First-principles data

Crystal, Space group, Case, Theory, Remark, Result
AlB10Ta4, P6/mmm, "niobium substituting for tantalum (site 1 of 2), 25% Nb substitution", GGA-PBEsol, -, density of states within about 0.4 eV of the Fermi energy 0.257 states/eV per atom
Ga9Sc2Zr, P4/mmm, "neutral antisite zirconium on the scandium sublattice, calculated in a cell of 24 atoms", GGA-PBEsol, doubtful, density of states within about 0.4 eV of the Fermi energy 0.386 states/eV per atom
Hf4TiZr3, Pmn21, "scandium substituting for zirconium (site 1 of 2), 1 in every 12 substituted", r2SCAN+SOC, -, density of states within about 0.4 eV of the Fermi energy 0.935 states/eV per atom
HfZrTaSe6, R3, -, rev-vdW-DF2, -, density of states within about 0.4 eV of the Fermi energy 0.388 states/eV per atom; excess enthalpy over a mechanical mixture of R-3 Zr2TaSe6 and R-3 Hf2TaSe6 -0.143 meV per atom
RhCo2, Fd-3m, "neutral Rh vacancy, 24-atom cell", r²SCAN, -, density of states within about 0.4 eV of the Fermi energy 0.781 states/eV per atom; spin polarization near the Fermi level -67.59 %; total spin magnetic moment of the cell 37.57 Bohr magnetons; max. atomic spin moment m_s 2.091 Bohr magnetons
Ag2La5Sb, I4/mcm, "lithium substituting for silver, 1 in every 8 substituted", vdW-DF2, -, density of states within about 0.4 eV of the Fermi energy 1.383 states/eV per atom
Mg2Pt9Y, P4/mmm, "cadmium substituting for magnesium, 1 in every 4 substituted", AM05, -, density of states within about 0.4 eV of the Fermi energy 0.792 states/eV per atom
AuS2Ta14, R-3, "tellurium substituting for sulfur, 1 in every 4 substituted", r2SCAN+SOC, -, density of states within about 0.4 eV of the Fermi energy 0.630 states/eV per atom
AuGa2PdSr, Cmme, -, HSE, -, density of states within about 0.4 eV of the Fermi energy 0.410 states/eV per atom
Pt3Te8, R-3, "neutral H interstitial, 33-atom cell", optB88-vdW, -, density of states within about 0.4 eV of the Fermi energy 0.459 states/eV per atom
WRhPtNi, I-4m2, -, AM05, -, density of states within about 0.4 eV of the Fermi energy 0.755 states/eV per atom
CdLa3Li2Pd3, Amm2, -, GGA-PBEsol, -, density of states within about 0.4 eV of the Fermi energy 0.668 states/eV per atom; excess enthalpy over a mechanical mixture of P-62m LiLaPd and P-62m CdLaPd 2.469 meV per atom
CoSb3Zr5, P63/mcm, "tantalum substituting for zirconium (17-fold site), 1 in every 20 substituted", r²SCAN, -, density of states within about 0.4 eV of the Fermi energy 0.626 states/eV per atom
Ca2Cu3Ga2, C2/m, -, rMS-RPBEl, -, density of states within about 0.4 eV of the Fermi energy 0.445 states/eV per atom
NiSi8Ti4Zr3, Pm, "neutral titanium vacancy (7-fold site), calculated in a cell of 32 atoms", r2SCAN+SOC, -, density of states within about 0.4 eV of the Fermi energy 0.493 states/eV per atom
ScNi2P2, P-3m1, "Ta substituting for Sc, 1 in 6", r²SCAN, -, density of states within about 0.4 eV of the Fermi energy 0.669 states/eV per atom